Computed values

At the PBE level, Al₁₂As₉PSb₂ (Pm) shows a calculated density of 3.628 g/cm³, a mean nearest-neighbour distance of 2.476 Å, a cell parameter a of 7.086 Å, a length of lattice vector b of 8.199 Å, a c lattice constant of 10.03 Å and a β (conventional cell) of 90.07 °.
According to r²SCAN, HfNiSi₄Ti₂ (Pm) has a calculated density of 6.086 g/cm³, a mean nearest-neighbour distance of 2.412 Å, a cell parameter a of 4.918 Å, a c lattice constant of 6.784 Å, a mean Ti–neighbor distance (8 nearest neighbors) of 2.676 Å and a mean Hf–neighbor distance (8 nearest neighbors) of 2.722 Å.
At the PBEsol level, SnPbCGe (R3m) shows a calculated density of 7.714 g/cm³, a mean nearest-neighbour distance of 2.345 Å, an average Pb nearest-neighbor distance of 2.360 Å and an average Sn nearest-neighbor distance of 2.126 Å.
At the PBEsol level, AlGaInN₅Sc₂ (C2/m) shows a calculated density of 5.854 g/cm³, a mean nearest-neighbour distance of 2.156 Å, a cell parameter a of 25.30 Å, a length of lattice vector b of 3.105 Å, a c lattice constant of 5.378 Å and a β (conventional cell) of 94.06 °.
According to PBE, GeLiO₅Ta (Pnma) has a calculated density of 5.612 g/cm³, a mean nearest-neighbour distance of 1.824 Å, a cell parameter a of 7.737 Å, a length of lattice vector b of 6.794 Å, a c lattice constant of 7.667 Å and a mean Ta–neighbor distance (5 nearest neighbors) of 1.971 Å.
According to PBEsol, In2Ga2As3P (Fmm2) has a calculated density of 5.264 g/cm³, a mean nearest-neighbour distance of 2.460 Å, a cell parameter a of 8.195 Å, a length of lattice vector b of 8.222 Å, a c lattice constant of 11.70 Å and a mean P–neighbor distance (4 nearest neighbors) of 2.465 Å.
According to PBE, In3GaAl2As2Sb4 (Cm) has a calculated density of 4.953 g/cm³, a mean nearest-neighbour distance of 2.637 Å, a cell parameter a of 16.46 Å, a length of lattice vector b of 4.434 Å, a c lattice constant of 10.54 Å and a β (conventional cell) of 105.7 °.
According to PBE, Ba₂MoO₈W (I4̄) has a calculated density of 5.387 g/cm³, a mean nearest-neighbour distance of 1.961 Å, a cell parameter a of 5.696 Å, a c lattice constant of 12.97 Å, a mean W–neighbor distance (4 nearest neighbors) of 1.804 Å and a mean Mo–neighbor distance (4 nearest neighbors) of 1.785 Å.
According to r²SCAN, NbO₇Y₃ (Cmcm) has a calculated density of 5.455 g/cm³, a mean nearest-neighbour distance of 2.086 Å, a cell parameter a of 10.54 Å, a length of lattice vector b of 7.298 Å, a c lattice constant of 7.464 Å and a mean Y–neighbor distance (7 nearest neighbors) of 2.384 Å.
At the PBE level, Ag₃Cd₂Mg (P3̄m1) shows a calculated density of 8.304 g/cm³, a mean nearest-neighbour distance of 2.896 Å, a cell parameter a of 4.753 Å, a c lattice constant of 5.854 Å, a mean Mg–neighbor distance (8 nearest neighbors) of 2.905 Å and a mean Cd–neighbor distance (8 nearest neighbors) of 2.922 Å.
According to PBEsol, Sc6Al3InN10 (Pm) has a calculated density of 4.792 g/cm³, a mean nearest-neighbour distance of 2.155 Å, a cell parameter a of 5.388 Å, a length of lattice vector b of 3.108 Å, a c lattice constant of 12.65 Å and a β (conventional cell) of 98.05 °.
At the PBEsol level, Cs2PdPt2S4 (C2/m) shows a calculated density of 6.255 g/cm³, a mean nearest-neighbour distance of 2.624 Å, a cell parameter a of 6.317 Å, a length of lattice vector b of 13.76 Å, a c lattice constant of 6.200 Å and a β (conventional cell) of 118.6 °.